First-principles data

compound; symmetry; functional; calculated band gap [eV]
Ga4Mo; #71; PBE; 0.00